crystal; symmetry; functional; result
Ca3Pd4Sn4; I-43m, #217; r²SCAN; "PDOS(E_F) of calcium 3d orbitals per eV per atom of Ca 0.42; PDOS(E_F) of palladium 4d orbitals per eV per atom of Pd 0.32; PDOS(E_F) of tin 5s orbitals per eV per atom of Sn 0.039; PDOS(E_F) of tin 5p orbitals per eV per atom of Sn 0.63"
FrSrAs; P4/nmm; r2SCAN+rVV10; atomic volume 41.3 A^3/atom
chalcopyrite CuBSe2; I-42d, #122; r²SCAN; "mean atoms-in-molecules (AIM) charge on Cu 0.41 e; mean atoms-in-molecules (AIM) charge on B 0.78 e; mean atoms-in-molecules (AIM) charge on Se -0.59 e"
BaAuGa2Si; Imm2, #44; r²SCAN; formation energy from the elements -0.49 eV atom⁻¹
C14 Laves phase ErOs2; -; r²SCAN; N(E_F) including spin-orbit coupling 0.97 per eV per atom
K2SrCl4; Pbam, #55; r2SCAN+rVV10; atomic volume 30.6 A^3/atom
Rb2MgPd2O6; C2/m, #12; r²SCAN; "absolute value of eQV_zz/h at the magnesium nucleus 6.76 MHz; position of the highest-frequency peak in the magnesium NQR spectrum 2.02 MHz"
La5NiGe3; P6_3/mcm, #193; r²SCAN; "absolute value of eQV_zz/h at the germanium nucleus 40.0 MHz; position of the highest-frequency peak in the germanium NQR spectrum 6.66 MHz"